First-principles data

Formula  Space group  Method  Ge 4p electron count per atom (filled states)  Barycentre of the filled part of the Ge 4p band referenced to the Fermi energy [eV]
Fe14CoGe  Cmmm  r²SCAN  3.4  -4.68